Computed values

Formula  Symmetry  System  Functional  Result
MgTe  Fm-3m  (110)-oriented surface, 16.7 Å film  r2SCAN meta-GGA  electron affinity 4.04 eV
HfC  I4/mmm  under +1% of biaxial strain in the (001) plane  GGA-PBEsol  density of states within about 0.4 eV of the Fermi level 0.142 states/eV per atom
TiCrN2  P4/mmm  neutral nitrogen self-interstitial, 32-atom cell  GGA-PBE  density of states within about 0.4 eV of the Fermi level 0.519 states/eV per atom; spin polarisation near the Fermi level 11.31 %; net spin moment of the cell 11.94 μB; largest spin moment on one atom 1.662 μB
β-PbO  Pbcm  isolated sheet, 2 layers  PBE+D3(BJ)  electron affinity 2.31 eV